Computed values

* rhombohedral ZnTiO3 (0001)/rhombohedral MgTiO3 (0001): r2SCAN+rVV10 work of interfacial separation 2.38 J/m^2, closest atomic contact across the interface 2.16 Å, interface dipole potential 0.557 eV
* tetragonal MgH2 (101)/monoclinic La2Si2O7 (001): r2SCAN+rVV10 work of interfacial separation 1.19 J/m^2, closest atomic contact across the interface 1.97 Å, interface dipole potential 0.898 eV
* Sb4Te3Se3 homobilayer: r2SCAN+rVV10 k_n 36.5 GPa/nm, interfacial shear stiffness 15.8 GPa/nm, vdW gap between facing atomic planes 2.95 Å
* hexagonal Ti (10-11)/cubic Ge (100): r2SCAN+rVV10 (remark: this method failed a lab check: work of separation) work of interfacial separation 3.18 J/m^2
* cubic LaP (100) grown on hexagonal MoTe2 (0001): r2SCAN+rVV10 with HSE06 band edges VBO (film − the substrate) 0.807 eV, CBO (film − the substrate) -0.327 eV
* marcasite-type OsSb2 (110)/cubic GaAs (110): r2SCAN+rVV10 work of interfacial separation 0.964 J/m^2, closest atomic contact across the interface 2.55 Å, interface dipole potential -0.408 eV
* δ-NbN (100)/cubic InAs (100): r2SCAN+rVV10 closest atomic contact across the interface 2.49 Å, interface dipole potential -0.969 eV
* C2/m SrBi2O4(100) on C2/m AlNbO4(110): r2SCAN+rVV10 with HSE06 band edges VBO (film − the substrate) 0.541 eV, CBO (film − the substrate) -1.04 eV
* La0.7P0.3O1.8 in contact with 4H-SiC: r2SCAN (remark: a learned potential made the glass) insulator density 5.14 g cm⁻³, high-frequency dielectric constant of the insulator 3.42
* P63/mmc Mg(10-11) on C2/c LuNbO4(110): r2SCAN+rVV10 with HSE06 band edges (remark: this method failed a lab check: a barrier's change between two metals on one substrate) n-type Schottky barrier 0.567 eV, p-type Schottky barrier 4.64 eV
* hexagonal Zr5Al3C (10-10)/orthorhombic SrBi2Ta2O9 (100): r2SCAN+rVV10 closest atomic contact across the interface 1.76 Å, interface dipole potential -1.30 eV
* SiO2 (110) [I-42d]/tetragonal ZrO2 (001): r2SCAN+rVV10 work of interfacial separation 2.95 J/m^2, closest atomic contact across the interface 1.64 Å, interface dipole potential 1.49 eV